Computed values

| Compound | System | Theory | Remark | Result |
|---|---|---|---|---|
| a-In–Ga–Zn–O with cation ratio In:Ga:Zn = 5:1:3 | O vacancy holding one H (charge 0; with one electron trapped on metals) | HSE06 on r2SCAN geometries | not checked against measurements; a learned potential made the glass; such forms are almost never the stable ones; most sites may ionize in a larger cell; some sites aren't minima in HSE06; some sites ionize in HSE06 | standard deviation of the whole ESR pattern from In, Ga and H hyperfine splittings (mean over 5 sites) 311.2 mT; standard deviation of the whole ESR pattern from In, Ga and H hyperfine splittings (lowest of 5 sites) 70.2 mT; standard deviation of the whole ESR pattern from In, Ga and H hyperfine splittings (highest of 5 sites) 564.6 mT; scatter (1σ) of the standard deviation of the whole ESR pattern from In, Ga and H hyperfine splittings (over 5 sites) 185.3 mT |
| amorphous In-Ga-Zn oxide (In:Ga:Zn = 2:3:1) | O vacancy with one H 3.0 Å away (charge 0; as H on metal; the missing O was bonded to 2 Ga and 1 Zn; the metals nearest to the vacant site are Zn at 2.1 Å, In at 2.1 Å, In at 2.5 Å, Ga at 3.2 Å and Ga at 3.6 Å) | HSE06 on r2SCAN geometries | not checked against measurements; a learned potential made the glass; this form is never the stable one in HSE06 | standard deviation of the whole ESR pattern from In, Ga and H hyperfine splittings 626.0 mT; standard deviation of the whole ESR pattern from In, Ga and H hyperfine splittings (without the nucleus that adds most) 13.1 mT; participation ratio of the spin (as a share of a cell of about 170 atoms) 0.025 |
| amorphous InZnO_x (In/Zn = 5/1) | O vacancy holding one H (charge 0; as H on metal; the missing O was bonded to 3 In; nearest metals In at 2.1 Å, In at 2.1 Å, In at 2.2 Å, In at 3.1 Å and Zn at 3.5 Å) | HSE06 on r2SCAN geometries | not checked against measurements; a learned potential made the glass; the structure isn't a minimum in HSE06; it may ionize in a larger cell; this form is never the stable one in HSE06 | standard deviation of the whole ESR pattern from In, Ga and H hyperfine splittings 313.3 mT; standard deviation of the whole ESR pattern from In, Ga and H hyperfine splittings (without the nucleus that adds most) 80.2 mT; participation ratio of the spin (as a share of a cell of about 170 atoms) 0.044 |
| low-density a-InGaZnO4 (ρ = 5.24 g/cm³) | O vacancy holding one H (charge 0; as H on metal; the missing O was bonded to 2 Ga and 1 Zn; nearest metals Ga at 2.1 Å, Ga at 2.5 Å, Zn at 2.7 Å, Ga at 3.4 Å and In at 3.4 Å) | HSE06 on r2SCAN geometries | not checked against measurements; a learned potential made the glass; this form is never the stable one in HSE06 | standard deviation of the whole ESR pattern from In, Ga and H hyperfine splittings 139.9 mT; standard deviation of the whole ESR pattern from In, Ga and H hyperfine splittings (without the nucleus that adds most) 12.7 mT; participation ratio of the spin (as a share of a cell of about 170 atoms) 0.020 |
| amorphous GaZnO_x (Ga/Zn = 1/2) | O vacancy holding one H (charge 0; as H on metal; the missing O was bonded to 1 Ga and 3 Zn; nearest metals Ga at 2.0 Å, Zn at 2.0 Å, Zn at 2.5 Å, Zn at 2.5 Å and Zn at 2.8 Å) | r²SCAN | not checked against measurements; a learned potential made the glass; this form is never the stable one in HSE06 | standard deviation of the whole ESR pattern from In, Ga and H hyperfine splittings 1.8 mT; standard deviation of the whole ESR pattern from In, Ga and H hyperfine splittings (without the nucleus that adds most) 0.9 mT; participation ratio of the spin (as a share of a cell of about 160 atoms) 0.041 |
| amorphous In-Ga oxide (In:Ga = 1:5) | O vacancy holding one H (charge 0; as H on metal; the missing O was bonded to 3 Ga; nearest metals Ga at 2.1 Å, Ga at 2.3 Å, Ga at 2.5 Å, Ga at 3.2 Å and In at 3.4 Å) | r²SCAN | not checked against measurements; a learned potential made the glass; this form is never the stable one in HSE06 | standard deviation of the whole ESR pattern from In, Ga and H hyperfine splittings 107.5 mT; standard deviation of the whole ESR pattern from In, Ga and H hyperfine splittings (without the nucleus that adds most) 14.5 mT; participation ratio of the spin (as a share of a cell of about 180 atoms) 0.031 |
| amorphous GaZnO_x (Ga/Zn = 1/5) | O vacancy with one H 3.4 Å away (charge 0; as H on metal; the missing O was bonded to 1 Ga and 3 Zn; the metals nearest to the vacant site are Ga at 1.6 Å, Zn at 1.9 Å, Zn at 2.4 Å, Zn at 2.5 Å and Zn at 3.3 Å) | LAK on r2SCAN geometries | not checked against measurements; a learned potential made the glass; the structure isn't a minimum in HSE06; this form is never the stable one in HSE06 | standard deviation of the whole ESR pattern from In, Ga and H hyperfine splittings 51.4 mT; standard deviation of the whole ESR pattern from In, Ga and H hyperfine splittings (without the nucleus that adds most) 0.2 mT; participation ratio of the spin (as a share of a cell of about 150 atoms) 0.053 |
| Ga2O3 (amorphous) | O vacancy with one H 2.5 Å away (charge 0; as H on metal; the missing O was bonded to 3 Ga; the metals nearest to the vacant site are Ga at 1.8 Å, Ga at 1.8 Å, Ga at 2.5 Å, Ga at 3.1 Å and Ga at 3.4 Å) | HSE06 on r2SCAN geometries | not checked against measurements; a learned potential made the glass; this form is never the stable one in HSE06 | standard deviation of the whole ESR pattern from In, Ga and H hyperfine splittings 110.2 mT; standard deviation of the whole ESR pattern from In, Ga and H hyperfine splittings (without the nucleus that adds most) 14.4 mT; participation ratio of the spin (as a share of a cell of about 180 atoms) 0.029 |